Al(N(CH3)2)I2 adsorbed on Al/Cu-terminated η2-CuAl(001) (axes b < c < a) by rev-vdW-DF2 → d_max(Al-I) within the adsorbate 2.72 angstrom